First-principles data

Formula	Symmetry	System	Method	Volume per atom [Å³/atom]
InSn	P-6m2	1 + 1 superlattice	TPSS	26.6